Computed values

According to r2SCAN, a Ga atom (bonded to 4 O; 3.33 Å from the defect) at an O vacancy (charge +2; the missing O was bonded to 2 In and 2 Zn; nearest metals Zn at 2.3 Å, In at 2.5 Å, Zn at 3.1 Å, Ga at 3.3 Å and In at 3.3 Å) in amorphous InGaZnO4 of low density (5.24 g/cm³) (remark: not checked against measurements; a learned potential made the glass; without the cell's charged background, about 0.2 eV higher per unit of positive charge; with the core hole its sign may differ) has an initial-state Ga 1s binding-energy shift (relative to its element's mean in the defect-free film) of 0.38 eV and an initial-state Ga 1s binding-energy shift (relative to the same atom without the defect) of 0.02 eV.